When InS (P63/mmc) is calculated with PBE, the density of states within about 0.2 eV of the Fermi level is 0.326 states/eV per atom and the mean Fermi velocity is 6.700 10⁵ m/s. We ran PBEsol on B4HfTi (P6/mmm) (+1.2% [0001] uniaxial strain) and found that its density of states within about 0.2 eV of the Fermi level is 0.122 states/eV per atom, its energy relative to the unstrained cell is 1.668 meV/atom and its uniaxial stress, positive in tension is 5.018 GPa. When AuHgSn8 (C222) (+1.6% [100] uniaxial strain) is calculated with LDA (remark: doubtful), the density of states within about 0.2 eV of the Fermi level is 0.366 states/eV per atom. We ran PBEsol on CoPd2NiGe4 (Pm) and found that its density of states within about 0.2 eV of the Fermi level is 0.312 states/eV per atom. We ran optB88-vdW on Co2NiSi6 (I4/mmm) and found that its density of states within about 0.2 eV of the Fermi level is 0.256 states/eV per atom. When CuIn5Ni4 (P4/m) is calculated with TPSS, the density of states within about 0.2 eV of the Fermi level is 0.365 states/eV per atom. When AlGaIn2Mn2 (P4mm) is calculated with PBEsol (remark: not the ground state), the density of states within about 0.2 eV of the Fermi level is 0.534 states/eV per atom, the spin polarisation near the Fermi level is -38.36 % and the largest spin moment on one atom is 2.235 μB. We ran PBE+D3(BJ) on S3TeVW (P3m1) and found that its density of states within about 0.2 eV of the Fermi level is 0.415 states/eV per atom, its spin polarisation near the Fermi level is -47.58 % and its largest spin moment on one atom is 0.615 μB.